First-principles data

ordered TiMoGe0.5Si0.5 in P4mm by LAK (remark: doubtful: it includes the strain energy of another functional's geometry) -> formation enthalpy -0.4 eV atom⁻¹
Ta4Al2CN in P-3m1 by TPSS -> density of states N(E) averaged over approximately EF ± 0.2 eV 0.268 states/eV per atom